Simulation summary

cubic aluminum phosphide, gap: G0W0 / r2SCAN with the gap of G0W0 from r2SCAN, with independent particles / largest principal refractive index in the long-wavelength limit: 2.63 / E0 (Wemple-DiDomenico model): 6.2 eV
TlBiSe2 (thallium bismuth selenide) in Fd-3m / HSE / calculated Eg^dir: 0.37 eV